First-principles data

Formula; Case; Functional; Remark; Result
single gas-phase pair of neutral S and Tc atoms; lowest unrestricted SCF solution located; scalar-relativistic PBE0; unlike r2SCAN's; net number of unpaired spins (1.6 Å apart) 1
single gas-phase pair of neutral B and Cl atoms; lowest unrestricted SCF solution located; scalar-relativistic r2SCAN; -; "net number of unpaired spins (0.3 Å apart) 2; net number of unpaired spins (0.35 Å apart) 2; net number of unpaired spins (0.4 Å apart) 2; net number of unpaired spins (0.45 Å apart) 2; net number of unpaired spins (0.5 Å apart) 2; net number of unpaired spins (0.6 Å apart) 2"
single gas-phase pair of neutral La and W atoms; lowest unrestricted SCF solution located; scalar-relativistic Hartree-Fock; unlike r2SCAN's; "net number of unpaired spins (0.4 Å apart) 3; net number of unpaired spins (1.8 Å apart) 3; net number of unpaired spins (2 Å apart) 3"
Al + Al system (two neutral atoms in free space); lowest unrestricted SCF solution located; scalar-relativistic PBE0; unlike r2SCAN's; net number of unpaired spins (0.15 Å apart) 0.00
an isolated pair of neutral Ne and Hf atoms; lowest electronic state found, spin-unrestricted; scalar-relativistic Hartree-Fock; unlike r2SCAN's; "net number of unpaired spins (0.8 Å apart) 4; net number of unpaired spins (0.9 Å apart) 4; net number of unpaired spins (1 Å apart) 2; net number of unpaired spins (1.1 Å apart) 2; net number of unpaired spins (1.2 Å apart) 2; net number of unpaired spins (1.3 Å apart) 2"
single gas-phase pair of neutral Kr and Hf atoms; lowest unrestricted SCF solution located; scalar-relativistic r2SCAN; spin-contaminated, so the true ground state's may differ; "net number of unpaired spins (2 Å apart) 2; net number of unpaired spins (2.2 Å apart) 2; net number of unpaired spins (2.4 Å apart) 2"
an isolated pair of neutral Zn and W atoms; lowest electronic state found, spin-unrestricted; scalar-relativistic PBE0; unlike r2SCAN's; net number of unpaired spins (1.3 Å apart) 2
single gas-phase pair of neutral K and Ir atoms; lowest unrestricted SCF solution located; scalar-relativistic r2SCAN; -; net number of unpaired spins (2.2 Å apart) 2
single gas-phase pair of neutral Be and Tl atoms; lowest unrestricted SCF solution located; scalar-relativistic ωB97M-V; unlike r2SCAN's; net number of unpaired spins (1.8 Å apart) 1
single gas-phase pair of neutral P and Ni atoms; lowest unrestricted SCF solution located; scalar-relativistic r2SCAN; -; "net number of unpaired spins (0.2 Å apart) 1; net number of unpaired spins (0.25 Å apart) 1; net number of unpaired spins (0.3 Å apart) 1; net number of unpaired spins (0.4 Å apart) 1; net number of unpaired spins (0.45 Å apart) 1; net number of unpaired spins (0.5 Å apart) 1"
single gas-phase pair of neutral I and Hf atoms; lowest unrestricted SCF solution located; scalar-relativistic LDA; unlike r2SCAN's; "net number of unpaired spins (0.4 Å apart) 3; net number of unpaired spins (1.6 Å apart) 1"
single gas-phase pair of neutral Ba and Ta atoms; lowest unrestricted SCF solution located; scalar-relativistic Hartree-Fock; unlike r2SCAN's; "net number of unpaired spins (1.6 Å apart) 5; net number of unpaired spins (1.8 Å apart) 5; net number of unpaired spins (2.6 Å apart) 7"
single gas-phase pair of neutral Cu and W atoms; lowest unrestricted SCF solution located; scalar-relativistic Hartree-Fock; unlike r2SCAN's; "net number of unpaired spins (0.35 Å apart) 3; net number of unpaired spins (0.5 Å apart) 1"
single gas-phase pair of neutral Xe and Tl atoms; lowest unrestricted SCF solution located; scalar-relativistic MP2; "less sure, as one determinant describes the pair poorly; unlike r2SCAN's"; net number of unpaired spins (0.8 Å apart) 3
single gas-phase pair of neutral Co and In atoms; lowest unrestricted SCF solution located; scalar-relativistic Hartree-Fock; unlike r2SCAN's; "net number of unpaired spins (1.5 Å apart) 4; net number of unpaired spins (1.6 Å apart) 4; net number of unpaired spins (1.8 Å apart) 6"
an isolated pair of neutral Na and Al atoms; lowest electronic state found, spin-unrestricted; scalar-relativistic r2SCAN; -; "net number of unpaired spins (0.1 Å apart) 0.00; net number of unpaired spins (0.125 Å apart) 0.00; net number of unpaired spins (0.15 Å apart) 0.00; net number of unpaired spins (0.2 Å apart) 0.00; net number of unpaired spins (0.25 Å apart) 0.00; net number of unpaired spins (0.3 Å apart) 0.00"
single gas-phase pair of neutral Ca and Cu atoms; lowest unrestricted SCF solution located; scalar-relativistic r2SCAN; -; "net number of unpaired spins (0.5 Å apart) 3; net number of unpaired spins (0.6 Å apart) 1; net number of unpaired spins (0.7 Å apart) 1; net number of unpaired spins (0.8 Å apart) 1; net number of unpaired spins (0.9 Å apart) 1; net number of unpaired spins (1 Å apart) 1"
single gas-phase pair of neutral Cr and Zn atoms; lowest unrestricted SCF solution located; scalar-relativistic MP2; unlike r2SCAN's; net number of unpaired spins (1.3 Å apart) 6
an isolated pair of neutral S and Zn atoms; lowest electronic state found, spin-unrestricted; scalar-relativistic r2SCAN; -; "net number of unpaired spins (0.2 Å apart) 2; net number of unpaired spins (0.25 Å apart) 2; net number of unpaired spins (0.3 Å apart) 2; net number of unpaired spins (0.35 Å apart) 2; net number of unpaired spins (0.4 Å apart) 2; net number of unpaired spins (0.45 Å apart) 2"
an isolated pair of neutral La and Ir atoms; lowest electronic state found, spin-unrestricted; scalar-relativistic r2SCAN; -; "net number of unpaired spins (0.4 Å apart) 2; net number of unpaired spins (0.45 Å apart) 4; net number of unpaired spins (0.5 Å apart) 2; net number of unpaired spins (0.6 Å apart) 4; net number of unpaired spins (0.7 Å apart) 4; net number of unpaired spins (0.8 Å apart) 4"
single gas-phase pair of neutral Te and W atoms; lowest unrestricted SCF solution located; scalar-relativistic ωB97M-V; unlike r2SCAN's; "net number of unpaired spins (0.45 Å apart) 2; net number of unpaired spins (1.6 Å apart) 2; net number of unpaired spins (1.8 Å apart) 2; net number of unpaired spins (2 Å apart) 2; net number of unpaired spins (2.2 Å apart) 2"
an isolated pair of neutral As and Ba atoms; lowest electronic state found, spin-unrestricted; scalar-relativistic r2SCAN; -; "net number of unpaired spins (1.3 Å apart) 1; net number of unpaired spins (1.4 Å apart) 1; net number of unpaired spins (1.5 Å apart) 1; net number of unpaired spins (1.6 Å apart) 1; net number of unpaired spins (1.8 Å apart) 1; net number of unpaired spins (2 Å apart) 1"
single gas-phase pair of neutral Zn and Zr atoms; lowest unrestricted SCF solution located; scalar-relativistic r2SCAN; -; "net number of unpaired spins (0.7 Å apart) 4; net number of unpaired spins (0.8 Å apart) 4; net number of unpaired spins (0.9 Å apart) 4; net number of unpaired spins (1 Å apart) 4; net number of unpaired spins (1.1 Å apart) 4; net number of unpaired spins (1.2 Å apart) 4"
single gas-phase pair of neutral P and Xe atoms; lowest unrestricted SCF solution located; scalar-relativistic r2SCAN; -; "net number of unpaired spins (0.25 Å apart) 1; net number of unpaired spins (0.3 Å apart) 3; net number of unpaired spins (0.35 Å apart) 3; net number of unpaired spins (0.4 Å apart) 1; net number of unpaired spins (0.45 Å apart) 1; net number of unpaired spins (0.5 Å apart) 3"